| crystal | system | functional | remark | result |
|---|---|---|---|---|
| pristine Ru(0001) | (cyclopentadienyl)tris(dimethylamido)hafnium adsorbed on a full inhibitor layer of butyltrihydroxysilane (bound by Si(nBu)(OH)3 → SiC4H11O3* + ½ H2; 5.1 per nm²), lateral cell area: 1.57 nm² | r2SCAN+rVV10 | - | shortest distance from the molecule's Hf to an inhibitor's H 3.11 Å; height of the precursor's Hf above the undisturbed layer's top heavy atom 2.7 Å; net Bader charge of the adsorbed molecule 0.02 e |
| non-crystalline HfO₂ with 6.7 surface OH groups per square nanometer | reaction [C4H9S]* + Y(MeCp)3 → MeCp* + [C4H9S]Y(MeCp)2 (Y(MeCp)3 = tris(methylcyclopentadienyl)yttrium) at a full inhibitor layer of butanethiol (bound by BuSH + OH* → C4H9S* + H2O; 3.3 per nm²), 1.19 nm² slab cell, gas phase at 10 Pa | transition-state theory on HSE06-D3(BJ)//r2SCAN+rVV10 | not checked against measurements; crowded by its periodic images; from a constrained structure, not a true saddle; one patch of a glass that a learned potential made; with estimated vibrations | Arrhenius activation energy of the reaction from the adsorbed state (250 °C) 1.25 eV; log10 of the rate constant of the reaction from the adsorbed state in s⁻¹ (250 °C) -0.9 |
| TiN(111), with a full layer of O in the places of the next N, and H on one O in three, carrying the product of O-H* + Mo(NMe2)4 → O-Mo(NMe2)3* + HNMe2 | reaction Mo(NMe2)3* + H2 → MoH(NMe2)2* + HNMe2, lateral cell area: 0.93 nm² | rev-vdW-DF2//r2SCAN+rVV10 | not checked against measurements; the precursor's own reaction is doubtful | activation barrier (from the adsorbed state) 1.68 eV; transition-state energy (relative to the separated reactants) 1.56 eV; reaction energy (from the separated reactants to the separated products) 0.47 eV |
| non-crystalline Al₂O₃ with 7.2 surface OH groups per square nanometer | reaction MoCl5 → MoCl4* + Cl* at a full inhibitor layer of FC6H4NH2 (bound by FC6H4NH2 + OH* → C6H5NF* + H2O; 3.6 per nm²), less one molecule per cell,, 1.11 nm² slab cell, gas phase at 10 Pa | transition-state theory on r2SCAN+rVV10 | not checked against measurements; an unconfirmed saddle; in the adsorbed product the ligand only bridges to the surface; one patch of a glass that a learned potential made; the product can fall back, so it assumes a further step that takes 1 s; the slab has a lower form; with estimated vibrations | log10 of the net rate per site in s⁻¹, ignoring competing reactions (250 °C) 1.5; log10 of the net rate per site in s⁻¹, ignoring competing reactions (400 °C) -1.8; log10 of the net rate per site in s⁻¹, ignoring competing reactions (550 °C) -4.0 |
| α-cristobalite SiO₂(101) slab terminated with NH₂ at 4.9 groups/nm² | methoxo(methyl)bis(methylcyclopentadienyl)hafnium adsorbed, lateral cell area: 1.63 nm² | transition-state theory on HSE06-D3(BJ)//r2SCAN+rVV10 | not checked against measurements; the slab has a lower form; the surface is metastable, as it has a lower form | Arrhenius activation energy of molecular desorption (250 °C) 0.92 eV; log10 of the rate constant of molecular desorption in s⁻¹ (150 °C) 7.5; log10 of the rate constant of molecular desorption in s⁻¹ (250 °C) 9.7; log10 of the rate constant of molecular desorption in s⁻¹ (350 °C) 11.1; log10 of the rate constant of molecular desorption in s⁻¹ (450 °C) 12.1 |
| 4H-SiC(0001) surface with one OH group bonded to each topmost Si | bis(cyclopentadienyl)ruthenium adsorbed, 0.98 nm² slab cell, gas phase at 10 Pa | transition-state theory on optB88-vdW//r2SCAN+rVV10 | not checked against measurements; on the hexagonally stacked one of this polytype's two terraces | log10 of the equilibrium fractional coverage by the intact molecule, ignoring reactions (250 °C) -6.9 |
| pristine cubic TaN(100), distorted | reaction HfCpCl3 → C5H4Cl3Hf* + H* (by C-H scission, on the surface's metal atoms; HfCpCl3 = trichloro(cyclopentadienyl)hafnium), lateral cell area: 1.54 nm² | rev-vdW-DF2//r2SCAN+rVV10 | r2SCAN+rVV10 missed its lab check on barriers; a structure isn't fully relaxed; its electronic state is in doubt; the ideal slab's distortion is peculiar to this cell | transition-state energy (relative to the separated reactants) -2.01 eV |
| amorphous MoO3 with 4.1 OH per nm² (a model of molybdenum's native oxide), carrying the product of O-H* + Ru(C6H6)(chd) → O-Ru(C6H6)(chd·H)* | reaction Ru(C6H6)(chd·H)* + H2 → RuH(C6H6)* + chd·H2, 1.46 nm² cell | HSE06-D3(BJ)//r2SCAN+rVV10 | not checked against measurements; a lower path may exist; one patch of a glass that a learned potential made; the precursor's own reaction is doubtful | activation barrier (from the adsorbed state) 1.60 eV; transition-state energy (relative to the separated reactants) 1.43 eV |
| non-crystalline Si₃N₄ with 4.3 surface NH₂ and 4.3 surface NH per square nanometer | reaction N-H* + Ni(dmap)2 → N-Ni(dmap)* + Hdmap (Ni(dmap)2 = bis(1-dimethylamino-2-propoxo)nickel), 2.33 nm² slab cell, gas phase at 10 Pa | transition-state theory on rev-vdW-DF2//r2SCAN+rVV10 | this method missed its lab check on sticking probabilities; a lower, reacted state exists; a structure isn't fully relaxed; its edge-sharing tetrahedra may be unusually reactive; its electronic state is in doubt; one patch of a glass that a learned potential made; the slab has a lower form | Arrhenius activation energy of the reaction from the adsorbed state (250 °C) 1.15 eV; log10 of the rate constant of the reaction from the adsorbed state in s⁻¹ (250 °C) 2.6; log10 of the reaction probability per collision (250 °C) -7.3 |
| pristine W(110) | reaction [C6H5N]H* + Hf(NMe2)4 → [C6H5N]Hf(NMe2)3* + HNMe2 (Hf(NMe2)4 = tetrakis(dimethylamido)hafnium) at a full inhibitor layer of aniline (bound by aniline → C6H6N* + ½ H2; 2.7 per nm²), 1.48 nm² slab cell, gas phase at 10 Pa | transition-state theory on rev-vdW-DF2//r2SCAN+rVV10 | not checked against measurements; with estimated vibrations | Arrhenius activation energy of the reaction from the adsorbed state (250 °C) 0.93 eV; log10 of the rate constant of the reaction from the adsorbed state in s⁻¹ (250 °C) -0.4; log10 of the reverse rate constant in s⁻¹ (250 °C) 4.0; log10 of the reaction probability per collision (250 °C) -12.7 |
| pristine Cu(111) | reaction AlEt3 → C6H14Al* + H* (by C-H scission; AlEt3 = triethylaluminium) at a full inhibitor layer of aniline (bound by aniline → C6H6N* + ½ H2; 5.4 per nm²), less one molecule per cell,, 1.48 nm² slab cell, gas phase at 10 Pa | transition-state theory on rev-vdW-DF2//r2SCAN+rVV10 | not checked against measurements; with estimated vibrations | Arrhenius activation energy of the reaction from the adsorbed state (250 °C) 1.11 eV; log10 of the rate constant of the reaction from the adsorbed state in s⁻¹ (250 °C) 1.8; log10 of the reverse rate constant in s⁻¹ (250 °C) 11.1; log10 of the reaction probability per collision (250 °C) -10.7 |
| hydroxylated (0001) face of hexagonal wurtzite ZnO with OH in bridging positions at 5.6 groups per nm² | bis(ethylcyclopentadienyl)ruthenium adsorbed on a full inhibitor layer of aniline (bound by aniline + OH* → C6H6N* + H2O; 4.9 per nm²), less one molecule per cell,, 1.44 nm² slab cell, gas phase at 10 Pa | transition-state theory on rev-vdW-DF2//r2SCAN+rVV10 | not checked against measurements; the polar slab has an unscreened field; with estimated vibrations | log10 of the equilibrium fractional coverage by the intact molecule, ignoring reactions (250 °C) -9.5 |
| Cu₂O(100) with bridging OH at an areal density of 5.6/nm², standing in for copper's native oxide | HfCl4 adsorbed on a full inhibitor layer of 3-hexyne (bound by hexyne + H* → C6H11*; 2.8 per nm²), lateral cell area: 1.43 nm² | transition-state theory on HSE06-D3(BJ)//r2SCAN+rVV10 | not checked against measurements; it binds more strongly between the inhibitors; with estimated vibrations | Arrhenius activation energy of molecular desorption (250 °C) 1.41 eV; log10 of the rate constant of molecular desorption in s⁻¹ (150 °C) 1.4; log10 of the rate constant of molecular desorption in s⁻¹ (250 °C) 4.6; log10 of the rate constant of molecular desorption in s⁻¹ (350 °C) 6.8 |
| bare NiSi(010), in the setting Pnma, whose b is the shortest axis | reaction [C4H9S]* + Ru(EtCp)2 → EtCp* + [C4H9S]Ru(EtCp) (Ru(EtCp)2 = bis(ethylcyclopentadienyl)ruthenium) at a full inhibitor layer of butanethiol (bound by BuSH → C4H9S* + H*; 4.4 per nm²), 1.13 nm² cell | r2SCAN+rVV10 | not checked against measurements; from a constrained structure, not a true saddle; the slab has a lower form | transition-state energy (relative to the separated reactants) 4.73 eV; activation barrier (from the adsorbed state) 5.55 eV |
| pristine Mo(110) | MoCl5 adsorbed on a full inhibitor layer of benzenethiol (bound by PhSH → C6H5S* + ½ H2; 2.0 per nm²), less one molecule per cell,, 1.54 nm² slab cell, gas phase at 10 Pa | transition-state theory on rev-vdW-DF2//r2SCAN+rVV10 | not checked against measurements; its electronic state is in doubt; with estimated vibrations | log10 of the equilibrium fractional coverage by the intact molecule, ignoring reactions (400 °C) 0.0 |
| wurtzite CoO(0001) with 5.7 bridging OH per nm² (a model of cobalt's native oxide) | reaction O-H* + HfCl4 → O-HfCl3* + HCl at a full inhibitor layer of butylphosphonic acid (bound by BuPO3H2 → PC4H10O3* + H*; 2.8 per nm²), 1.40 nm² cell | optB88-vdW//r2SCAN+rVV10 | not checked against measurements; other bonds change too; this method nearly closes the oxide's gap | reaction energy (from the separated reactants to the adsorbed products) -1.80 eV; reaction energy (from the separated reactants to the separated products) -1.41 eV |
| silicon (100)-(2×1) surface in which every dimer carries one NH₂ group and one hydrogen atom (NH₂ always on the same side of the row) | reaction Si-H* + Ru(EtCp)2 → Si-Ru(EtCp)* + EtCpH (Ru(EtCp)2 = bis(ethylcyclopentadienyl)ruthenium) at a full inhibitor layer of butanethiol (bound by BuSH + NH2* → C4H9S* + NH3; 3.4 per nm²), less one molecule per cell,, lateral cell area: 1.18 nm² | rev-vdW-DF2//r2SCAN+rVV10 | not checked against measurements | reaction energy (from the separated reactants to the adsorbed products) 0.21 eV |
| pristine Co(0001) | reaction CoCp2 → Co(C5H5)* + C5H5* (CoCp2 = bis(cyclopentadienyl)cobalt) at a full inhibitor layer of acetic acid (bound by AcOH → C2H3O2* + ½ H2; 6.8 per nm²), 1.47 nm² slab cell, gas phase at 10 Pa | transition-state theory on rev-vdW-DF2//r2SCAN+rVV10 | not checked against measurements; a structure isn't fully relaxed; a surface atom is drawn up, over an unknown barrier; from a constrained structure, not a true saddle; its electronic state is in doubt; with estimated vibrations | log10 of the rate constant of the reaction from the adsorbed state in s⁻¹ (250 °C) -31.6 |
| model native oxide of W (amorphous WO₃, 4.1 OH per nm²) bearing O-MoOF₃* from O-H* + MoOF₄ → O-MoOF₃* + HF | reaction MoOF3* + H2 → MoHOF2* + HF, 1.46 nm² slab cell, gas phase at 10 Pa | transition-state theory on ωB97M-V//r2SCAN+rVV10 | not checked against measurements; one patch of a glass that a learned potential made; the precursor's own reaction is doubtful | log10 of the net rate per site in s⁻¹, ignoring competing reactions (150 °C) -15.9; log10 of the net rate per site in s⁻¹, ignoring competing reactions (250 °C) -12.4; log10 of the net rate per site in s⁻¹, ignoring competing reactions (350 °C) -9.9; log10 of the net rate per site in s⁻¹, ignoring competing reactions (450 °C) -8.2 |
| hydroxylated monoclinic ZrO2(-111), with 4.5 bridging OH per nm², carrying the product of O-H* + Mo(MeCp)(CO)2(NO) → O-Mo(CO)2(NO)* + MeCpH | reaction Mo(CO)2(NO)* + H2 → MoH(CO)2(NO)* + H* (with that H on an atom that held the fragment), 1.33 nm² slab cell, gas phase at 10 Pa | transition-state theory on rev-vdW-DF2//r2SCAN+rVV10 | not checked against measurements; the product can fall back, so it assumes a further step that takes 1 s; the reference surface relaxed to a lower form | log10 of the net rate per site in s⁻¹, ignoring competing reactions (150 °C) -4.2; log10 of the net rate per site in s⁻¹, ignoring competing reactions (250 °C) -5.0; log10 of the net rate per site in s⁻¹, ignoring competing reactions (350 °C) -5.8; log10 of the net rate per site in s⁻¹, ignoring competing reactions (450 °C) -6.5 |